First-principles data

[GGA-PBE] In2Ga3BSb6 in P3m1: formation enthalpy = 0.07 eV per atom